Calculated properties

1. monoclinic Na<sub>3</sub>YI<sub>6</sub> (C2, #5): r2SCAN+rVV10 energy separation between the two highest valence bands 0.00 eV
2. trigonal Ca<sub>2</sub>SF<sub>2</sub> (P-3m1, #164): r2SCAN energy separation between the two highest valence bands 0.00 eV
3. Cs6Po2Se (Immm): r2SCAN+rVV10 energy separation between the two highest valence bands 0.00 eV
4. Cu2Al2SeS3 (C2): r2SCAN energy separation between the two highest valence bands 0.11 eV
5. SmPr₂Cs₃Se₆ (C2/m, monoclinic): r2SCAN+rVV10 energy separation between the two highest valence bands 0.00 eV
6. monoclinic C<sub>10</sub>H<sub>8</sub>Br<sub>2</sub>N<sub>2</sub>Pb (C2/c, #15): r2SCAN+rVV10 energy separation between the two highest valence bands 0.07 eV
7. SnCuY₃Se₇ (P6₃, hexagonal): r2SCAN energy separation between the two highest valence bands 0.00 eV
8. C14H20O3S (C2): r2SCAN+rVV10 energy separation between the two highest valence bands 0.00 eV
9. C8H24Br2N4 (P21/c): r2SCAN+rVV10 energy separation between the two highest valence bands 0.00 eV
10. tetragonal Cs<sub>2</sub>MgCdBi<sub>2</sub> (P-4m2, #115): r2SCAN+rVV10 energy separation between the two highest valence bands 0.00 eV
11. monoclinic LiTmIn<sub>2</sub>Cl<sub>6</sub> (P2<sub>1</sub>/c, #14): r2SCAN+rVV10 energy separation between the two highest valence bands 0.00 eV
12. monoclinic CsRb<sub>2</sub>K<sub>2</sub>ReO<sub>6</sub> (C2/m, #12): r2SCAN energy separation between the two highest valence bands 0.00 eV
13. (NH4)2C8O4F4 (C2/m): r2SCAN+rVV10 energy separation between the two highest valence bands 0.03 eV
14. CH6ClN2NaO2 (Pmn21): r2SCAN+rVV10 energy separation between the two highest valence bands 0.00 eV
15. orthorhombic BaGa<sub>2</sub>O<sub>3</sub>S (Imm2, #44): r2SCAN energy separation between the two highest valence bands 0.11 eV
16. tetragonal CO<sub>2</sub> (P4<sub>2</sub>/mnm, #136): r2SCAN+rVV10 energy separation between the two highest valence bands 0.00 eV
17. rhombohedral CaUO<sub>4</sub>: r2SCAN energy separation between the two highest valence bands 0.12 eV
18. trigonal Tl<sub>3</sub>HgCd<sub>2</sub>F<sub>9</sub> (P-3m1, #164): r2SCAN energy separation between the two highest valence bands 0.00 eV
19. NaCl-type RaO: r2SCAN energy separation between the two highest valence bands 0.25 eV
20. PbCdOS (P63mc): r2SCAN energy separation between the two highest valence bands 0.00 eV
21. triclinic RbAu(SeO<sub>4</sub>)<sub>2</sub> (P-1, #2): r2SCAN energy separation between the two highest valence bands 0.26 eV
22. orthorhombic Cs<sub>3</sub>TaS<sub>4</sub> (Pnma, #62): r2SCAN+rVV10 energy separation between the two highest valence bands 0.00 eV
23. orthorhombic Ag<sub>5</sub>AsSe<sub>4</sub>Cl<sub>2</sub> (Amm2, #38): r2SCAN+rVV10 energy separation between the two highest valence bands 0.19 eV
24. triclinic C<sub>20</sub>H<sub>14</sub>F<sub>4</sub>O<sub>4</sub> (P-1, #2): r2SCAN+rVV10 energy separation between the two highest valence bands 0.05 eV